Q: What does rSCAN give for a sheet of AuAlSe2 (+3% biaxial strain in its plane)?
A: The strain-induced change in total energy is 12.16 meV atom⁻¹ and the average in-plane stress (tensile positive) is 1.433 N/m.